NaReN2 (P-6m2) by r²SCAN => mass density 9.41 g cm⁻³, E_hull (compound itself excluded from the hull) 13 meV/atom, crystal binding energy relative to isolated atoms 4.99 eV/atom
MnIn23As8Se23Br (Cm) by r2SCAN+rVV10 => mass density 5.28 g cm⁻³, E_hull (compound itself excluded from the hull) 23 meV/atom, crystal binding energy relative to isolated atoms 3.30 eV/atom
aluminum selenide (Cc) by r2SCAN+rVV10 => calculated lowest direct bandgap 2.54 eV [experimental value: band gap 3.1 eV (α, monoclinic)]
CaNi3O7 (R-3), face: (0 0 1) by r2SCAN+U+rVV10 => area fraction of {001} facets in the Wulff shape 43 %
LiInSe2 (Pna21) by r2SCAN+rVV10 => volume per atom 25.9 Å³/atom
YAlO3 (Pnma), interstitial H by the study of a defect (r2SCAN, against HSE06's band edges) => ΔEf of the defect at midgap under optimal growth conditions for its formation 2.49 eV
L12-ordered Fe3Pt, double counting: fixed, kelvin: 600 by r2SCAN+DMFT at 600 K with a fixed double counting => proportion of states on the magnetic ions at the poorer edge of the DMFT band gap, defined as 0 if the gap is absent or set by a broad band 0.00 %
InZr3S6(0001) slab (P-31m) by r²SCAN => electron work function 4.20 eV
K2SeS4(001) slab (P-1) by HSE06, as a correction to r2SCAN+rVV10 => ionization energy of the lowest-energy surface (HSE06) 5.17 eV, electron affinity (EA) from the HSE06 hybrid functional 3.14 eV
Sr11Ge4N6 (P4/nbm) by DD-r2SCANH with spin-orbit coupling => DD-r2SCANH minimum direct gap minus fundamental gap 0.00 eV
cesium tungstate (Pnma), start: r²SCAN by G0W0@r2SCAN => smallest direct quasiparticle gap from G0W0 on top of r2SCAN 7.47 eV, r2SCAN-based G0W0 direct–fundamental gap difference 0.00 eV
Sr3Fe2TiO8 (P4/mmm) by r2SCAN+U => compression modulus 148 GPa
Pd2GaGe(010) slab (P21/m) by r²SCAN => electron work function 4.51 eV
NaIn7Sb7 (P3m1) by r2SCAN+rVV10 => mass density 5.55 g cm⁻³, E_hull (compound itself excluded from the hull) 11 meV/atom, crystal binding energy relative to isolated atoms 2.84 eV/atom, N(EF) 0.01 per eV per atom
ordered AlSb0.5As0.5(120) slab (Pmc21) by r2SCAN+rVV10 => surface energy 0.75 J/m²
ZrMnSi (P-62m) by r²SCAN => volume per atom 16.3 Å³/atom
Mo2N3 (P63/mcm) by r²SCAN => mass density 7.78 g cm⁻³, crystal binding energy relative to isolated atoms 5.63 eV/atom, N(EF) 0.04 per eV per atom
CuP15 (P-1) by DD-r2SCANH with spin-orbit coupling => calculated bandgap energy 2.22 eV
orthorhombic PdSn(111) slab by r²SCAN => electron work function 4.51 eV
KTi4O3N2 (R-3m) by r2SCAN+rVV10 => ΔEf -2.45 eV/atom
Ga4Al12As15Te(321) slab (I-43m) by r²SCAN (remark: perhaps lowered by a distortion) => surface energy 0.87 J/m²
Ba8Sr8Y8Al5Si3O37N3 (P1) by r²SCAN => volume per atom 14.1 Å³/atom
MgHf2O5 (Cmcm), (110) surface by r²SCAN => ionization potential (IP) 6.79 eV
Ti3Cu4Sn4 (I-42m) by r2SCANh => calculated lowest direct bandgap 0.64 eV, mass density 6.85 g cm⁻³, E_hull (compound itself excluded from the hull) 45 meV/atom